NaHfTe<sub>2</sub> [R-3m] by r²SCAN → enthalpy of formation -1.0 eV/atom